DFT results

According to r2SCAN+rVV10, for one domain at 0 K, KAsP2S6 in P21 has an abs(d33) of 0.0 pC/N.
At the r2SCAN meta-GGA level, the (11-22) surface of hexagonal La2O3 in P-3m1 shows a surface formation energy of 1.00 J m-2.
At the r2SCAN meta-GGA level, TlSb3O4I2 in Amm2 shows a magnetization M of 0.00 μB per atom.
At the r2SCAN+rVV10 level, TlICl in I4/mmm shows a formation energy per atom of -0.80 eV atom⁻¹.
At the r2SCAN+rVV10 level, TlCuHfS3 in Cmcm shows a calculated direct gap Eg^dir of 1.04 eV.
At the r2SCAN, of the electrons alone, at long wavelengths level, NaSr3SbO6 in R-3c shows an index of refraction of 1.839 and a birefringence of 0.031.
At the r2SCAN, from the optical spectrum level, InZrS2 in P-3m1 shows a plasma frequency ωp of the free electrons of 3.98 eV.
At the r2SCAN meta-GGA level, NaH2S(SeH) in Cc shows a pressure dependence of the mean index of refraction d⟨n⟩/dP of 46.69 10⁻³ per GPa, a largest longitudinal-mode acousto-optic figure of merit of 77.8 10⁻¹⁵ s³/kg and a highest value of the Brillouin figure n⁷p²/(ρv) of 749.1 10⁻⁹ m² s/kg.
At the r2SCAN+rVV10 level, SrCaPd10H in Cmmm shows a spin polarization of the current (negative for minority spin) of 0.0 %, a root mean square Fermi velocity of 3.19 10⁵ m/s, a minimum directional plasma frequency of 3.29 eV, a ρ0λ of 12.7 10⁻¹⁶ Ω m², a product of bulk resistivity and mean free path along the most favourable axis of 9.3 10⁻¹⁶ Ω m² and a resistivity scaling figure of merit ρ0 × λ (worst axis) of 17.0 10⁻¹⁶ Ω m².
In the lab, In2Te3 (α, F-43m) shows a hole mass of 1.23 m_e. At the r2SCAN+rVV10 level, indium(III) telluride (In2Te3) in Cc shows a mh* along the heaviest direction of 2.92 m_0, a splitting between the top two valence bands at the VBM of 0.33 eV, a minimum energy separation to the next conduction band for states near the CBM of 0.06 eV and a closest approach in energy of the top valence band to the next lower band around the VBM of 0.25 eV.
According to HSE06 hybrid DFT, LaAcBr4F2 in P-6m2 has a calculated band gap of 5.04 eV.
According to strained cells' stresses (r2SCAN), BaMg2Bi2 in P-3m1 (temperature: 300, bands: hse06, carriers: electrons, doping: 19) has a longitudinal elastic modulus (AMSET input) of 68 GPa.
According to r2SCAN, from the optical spectrum, C15 CaAl2 has a plasma frequency ωp of the free electrons of 6.01 eV.
According to r2SCAN+rVV10, ZnInN in P4/nmm has a magnetization M of 0.00 μB per atom.
At the r2SCAN+rVV10 level, SrNb2WSe6 in P-62m shows a magnetization M of 0.00 μB per atom.
At the r2SCAN+rVV10 level, Ag3NbTe4 in P-43m shows a formation energy per atom of -0.25 eV atom⁻¹.
According to r2SCAN meta-GGA, Li2SbAs in P212121 has a V/N of 21.2 Å³ per atom.
When Ba0.5Sr0.5TiO3 (alloy, Pm-3m) is measured, the optical gap is 3.2 eV (film, spin-coated at 8000 rpm on Si(100), annealed 850 C, reflectance Tauc plot). According to r2SCAN meta-GGA, BaSrTi2O6 in R3m has a calculated band gap of 2.63 eV.
According to r2SCAN meta-GGA, LuAlCO in P-3m1 has a density of 7.52 g/cm3, a formation energy with respect to competing phases of 5 meV per atom and an E_coh of 6.47 eV atom⁻¹.
At the r2SCAN meta-GGA level, Ti2BeAlB in Immm shows a calculated band gap of 0.00 eV.
At the a calculation of effective masses (r2SCAN on HSE06's structure, without spin-orbit coupling) level, BaSrO2 in I41/amd shows an average effective mass of holes with the r²SCAN functional of 1.02 m_0, an electron density-of-states effective mass of 0.83 m_0, a m*e along the lightest axis of 0.49 m_0, a heaviest principal electron mass of 0.66 m_0, an energy separation to the next conduction band at the CBM of 1.30 eV and a DOS effective mass md* for holes of 5.57 m_0.
At the r2SCAN meta-GGA level, Zn4AlPS4 in I-4 shows a V/N of 19.8 Å³ per atom.
According to r2SCAN meta-GGA, PaBO4 in I41/amd has an ε(0) of 30.3.
According to r2SCAN+rVV10, bismuth monotelluride (BiTe) in Fm-3m has a calculated band gap of 0.00 eV.